First-principles data

formula	space group	case	theory	remark	ΔE relative to the P-3m1 ordered structure (67% unlike pairs) [meV per atom]
Al₃Ni₂Ru₄Ti₃	P-3m1, trigonal	P-3m1-ordered, unlike-pair fraction 33%	LAK	doubtful: it includes the strain energy of another functional's geometry	-14.36